Calculated properties

Compound, System, Theory, Remark, "Bader charge on C in the core-hole state, including the charge of the hole [e]", Change in adsorbate Bader electron population from the ground state to the core-hole state (overestimates electron transfer)
"aminated monoclinic HfO2(001) (bridging NH2: 3.8 nm⁻², bridging OH: 3.8 nm⁻²)", "C atom (bonded to H and 2 O) of intact adsorbed HCOOH, θ = 0.95 nm⁻²", r2SCAN on r2SCAN+rVV10 geometries, "the surface is metastable, as it has a lower form; at best metastable, as a reacted form is lower; less sure, as electrons probably drifted into a level that the hole pulls down", 0.54, 0.48